First-principles data

At the r²SCAN level, ordered PbSnSe₀.₅S₁.₅ in Fmm2 (remark: doubtful: the cell and its end members may not have kept one structure) shows a formation energy referenced to the Pmm2 phases of PbSnS₂ and PbSnSe₂ of 3.450 meV/atom.